DFT results

tetragonal SnSiGe2 [P-4m2, #115] | RPA@r²SCAN | alloy formation enthalpy from the F-43m parent compounds SiGe and SnGe: 45.70 meV atom⁻¹